{"compound": "interstitial boron just below the silicon-terminated (011) surface of PtSi", "system": "b<a<c axes, B at 1.3 atoms per nm², lowest-energy site in the 2.37–4.73 Å depth range", "method": "r2SCAN+rVV10 on rescaled rev-vdW-DF2 geometries", "remark": "the same calculation in rev-vdW-DF2 missed its lab check on pure metals; a host atom moved far off its site; reference state: metastable, as a structure with a displaced host atom lies lower", "energy relative to adsorbed B [eV]": 1.00}